At the r²SCAN level, oxygen vacancy near the a-Al2O3/a-InGaZnO4 interface (2.0 Å into the amorphous Al2O3 from interface 1, total charge +2, reaction: H in the O vacancy + H on a nearby anion → the vacancy + H2) (remark: one path at one site in one model; only H's modes are counted; not checked against measurements) shows a zero-point correction to the forward barrier (with hydrogen) of -0.140 eV, a zero-point correction to the forward barrier (with deuterium) of -0.099 eV, a zero-point correction to the reverse barrier (with hydrogen) of -0.045 eV, a zero-point correction to the reverse barrier (with deuterium) of -0.032 eV, a zero-point correction to the reaction energy (with hydrogen) of -0.095 eV and a zero-point correction to the reaction energy (with deuterium) of -0.067 eV. According to r²SCAN, a regular arsenic-arsenic bond near the interface of Al2O3 with the arsenic-terminated (001) face of In0.5Ga0.5As (1.2 Å into the In0.5Ga0.5As from interface 2, the lower As-terminated (001) face of In0.5Ga0.5As against Al2O3, total charge 0, reaction: As-As + H2 → As-H + H-As) (remark: one path at one site in one model; a higher saddle may be missing; more than one step, with one saddle converged; only H's modes are counted; not checked against measurements) has a zero-point correction to the forward barrier (with hydrogen) of -0.017 eV, a zero-point correction to the forward barrier (with deuterium) of -0.012 eV, a zero-point correction to the reverse barrier (with hydrogen) of -0.051 eV, a zero-point correction to the reverse barrier (with deuterium) of -0.036 eV, a zero-point correction to the reaction energy (with hydrogen) of 0.033 eV and a zero-point correction to the reaction energy (with deuterium) of 0.024 eV. At the r²SCAN level, oxygen vacancy near the a-Al2O3/a-InGaZn4O7 interface (6.4 Å into the amorphous InGaZn4O7 from interface 1, total charge +2, reaction: H in the O vacancy + H on a nearby anion → the vacancy + H2) (remark: one path at one site in one model; a doubtful saddle; no saddle lies above both ends; the products have a lower arrangement; only H's modes are counted; not checked against measurements) shows a zero-point correction to the forward barrier (with hydrogen) of -0.095 eV, a zero-point correction to the forward barrier (with deuterium) of -0.067 eV, a zero-point correction to the reverse barrier (with hydrogen) of 0.000 eV, a zero-point correction to the reverse barrier (with deuterium) of 0.000 eV, a zero-point correction to the reaction energy (with hydrogen) of -0.095 eV and a zero-point correction to the reaction energy (with deuterium) of -0.067 eV. At the r²SCAN level, a Ga DB backed by three N atoms near the interface of SiO2 with the polar faces of GaN (0.7 Å into the GaN from interface 1, the Ga face, (0001), of GaN against SiO2, total charge 0, reaction: among the atoms of Ga• + HF, a step that breaks Ga-O, Ga-F, Ga-O and O-H and forms Ga-F and H-H) (remark: one path at one site in one model; a more direct path may be much lower; may include a change elsewhere in the stack; the start was held apart, and is no minimum; more than one step, with one saddle converged; the path dips below its start; the start differs between HSE06 and r2SCAN; only H's modes are counted; not checked against measurements) shows a zero-point correction to the forward barrier (with hydrogen) of -0.188 eV, a zero-point correction to the forward barrier (with deuterium) of -0.133 eV, a zero-point correction to the reverse barrier (with hydrogen) of -0.155 eV, a zero-point correction to the reverse barrier (with deuterium) of -0.110 eV, a zero-point correction to the reaction energy (with hydrogen) of -0.033 eV and a zero-point correction to the reaction energy (with deuterium) of -0.023 eV. According to r2SCAN+rVV10, V_O near the a-HfO2/1L-MoS2 interface (3.1 Å into the amorphous HfO2 from interface 1, total charge +1, reaction: H in the O vacancy → the vacancy + H on a nearby anion) (remark: one path at one site in one model; the products have a lower arrangement; only H's modes are counted; not checked against measurements) has a zero-point correction to the forward barrier (with hydrogen) of -0.045 eV, a zero-point correction to the forward barrier (with deuterium) of -0.032 eV, a zero-point correction to the reverse barrier (with hydrogen) of -0.149 eV, a zero-point correction to the reverse barrier (with deuterium) of -0.106 eV, a zero-point correction to the reaction energy (with hydrogen) of 0.104 eV and a zero-point correction to the reaction energy (with deuterium) of 0.074 eV. According to r²SCAN, regular O site near the interface between amorphous InGa3Zn2O8 and amorphous Al2O3 on top of it (3.1 Å into the amorphous Al2O3 from interface 2, total charge +1, reaction: O-H → H on another O, sought towards the channel's middle) (remark: one path at one site in one model; only H's modes are counted; not checked against measurements) has a zero-point correction to the forward barrier (with hydrogen) of -0.150 eV, a zero-point correction to the forward barrier (with deuterium) of -0.106 eV, a zero-point correction to the reverse barrier (with hydrogen) of -0.137 eV, a zero-point correction to the reverse barrier (with deuterium) of -0.097 eV, a zero-point correction to the reaction energy (with hydrogen) of -0.013 eV and a zero-point correction to the reaction energy (with deuterium) of -0.009 eV. According to r²SCAN, an N vacancy near the interface of a Si3N4 layer on the polar faces of GaN (6.0 Å into the GaN from interface 2, the N face, (000-1), of GaN against Si3N4, total charge +2, reaction: H in the N vacancy → the vacancy + H on a nearby anion) (remark: one path at one site in one model; the products have a lower arrangement; only H's modes are counted; not checked against measurements) has a zero-point correction to the forward barrier (with hydrogen) of 0.017 eV, a zero-point correction to the forward barrier (with deuterium) of 0.012 eV, a zero-point correction to the reverse barrier (with hydrogen) of -0.154 eV, a zero-point correction to the reverse barrier (with deuterium) of -0.109 eV, a zero-point correction to the reaction energy (with hydrogen) of 0.171 eV and a zero-point correction to the reaction energy (with deuterium) of 0.121 eV. At the r²SCAN level, a dangling bond on a Ga atom back-bonded to two As and one O, near the interface between Al2O3 and GaAs(001) terminated by Ga (0.8 Å into the GaAs from interface 1, the upper cation-terminated (001) face of GaAs against Al2O3, total charge +1, reaction: Ga-H + H on an anion → bare Ga + H2) (remark: one path at one site in one model; only H's modes are counted, with one too many at the saddle; not checked against measurements) shows a zero-point correction to the forward barrier (with hydrogen) of -0.090 eV, a zero-point correction to the forward barrier (with deuterium) of -0.064 eV, a zero-point correction to the reverse barrier (with hydrogen) of 0.017 eV, a zero-point correction to the reverse barrier (with deuterium) of 0.012 eV, a zero-point correction to the reaction energy (with hydrogen) of -0.107 eV and a zero-point correction to the reaction energy (with deuterium) of -0.076 eV. According to r²SCAN, a trivalent silicon defect bonded to three oxygen atoms near the boundary between nitrided SiO2 and (001) silicon (5.8 Å into the amorphous SiO2 from interface 1, total charge 0, reaction: Si-H → bare Si + H on a nearby anion) (remark: one path at one site in one model; only H's modes are counted; the same calculation in HSE06 missed its lab check) has a zero-point correction to the forward barrier (with hydrogen) of -0.096 eV, a zero-point correction to the forward barrier (with deuterium) of -0.068 eV, a zero-point correction to the reverse barrier (with hydrogen) of -0.151 eV, a zero-point correction to the reverse barrier (with deuterium) of -0.107 eV, a zero-point correction to the reaction energy (with hydrogen) of 0.055 eV and a zero-point correction to the reaction energy (with deuterium) of 0.039 eV. At the r²SCAN level, oxygen vacancy near the a-SiO2/a-InGaZnO4 interface (3.1 Å into the amorphous InGaZnO4 from interface 2, total charge 0, reaction: the O vacancy + H2 → 2 H on its cations) (remark: one path at one site in one model; an end point may not be fully relaxed; more than one step, with one saddle converged; the path dips below its start; the path dips below its end; the reactants have a lower arrangement; only H's modes are counted; not checked against measurements) shows a zero-point correction to the forward barrier (with hydrogen) of -0.018 eV, a zero-point correction to the forward barrier (with deuterium) of -0.013 eV, a zero-point correction to the reverse barrier (with hydrogen) of 0.022 eV, a zero-point correction to the reverse barrier (with deuterium) of 0.016 eV, a zero-point correction to the reaction energy (with hydrogen) of -0.040 eV and a zero-point correction to the reaction energy (with deuterium) of -0.029 eV. At the r2SCAN+rVV10 level, a regular Hf-O bond near the interface of amorphous HfO2 on monolayer WS2 (2.2 Å into the amorphous HfO2 from interface 1, total charge 0, reaction: Hf-O + H2 → Hf-H + H-O) (remark: one path at one site in one model; only H's modes are counted; not checked against measurements) shows a zero-point correction to the forward barrier (with hydrogen) of -0.057 eV, a zero-point correction to the forward barrier (with deuterium) of -0.040 eV, a zero-point correction to the reverse barrier (with hydrogen) of -0.098 eV, a zero-point correction to the reverse barrier (with deuterium) of -0.069 eV, a zero-point correction to the reaction energy (with hydrogen) of 0.041 eV and a zero-point correction to the reaction energy (with deuterium) of 0.029 eV. According to r²SCAN, a regular N atom near the interface of nitrided SiO2 on the polar faces of 4H-SiC (1.1 Å into the amorphous SiO2 from interface 1, the Si face, (0001), of 4H-SiC against nitrided SiO2, total charge +1, reaction: H in a bond of the channel → H on the interface's N) (remark: one path at one site in one model; the products have a lower arrangement; only H's modes are counted; not checked against measurements) has a zero-point correction to the forward barrier (with hydrogen) of -0.105 eV, a zero-point correction to the forward barrier (with deuterium) of -0.074 eV, a zero-point correction to the reverse barrier (with hydrogen) of -0.176 eV, a zero-point correction to the reverse barrier (with deuterium) of -0.124 eV, a zero-point correction to the reaction energy (with hydrogen) of 0.071 eV and a zero-point correction to the reaction energy (with deuterium) of 0.050 eV.